- K₂Ca₂US₆ [#12]: r2SCAN+SOC valence spin splitting 0.00 meV, valence spin splitting coefficient α 0.00 eV Å, conduction spin splitting 0.00 meV, conduction spin splitting coefficient α 0.00 eV Å
- Ra₂CmRuO₆ [#225]: r2SCAN nearest neighbours (Ru–O) 1.97 Å, nearest neighbours (Cm–O) 2.30 Å, nearest neighbours (Ra–O) 3.02 Å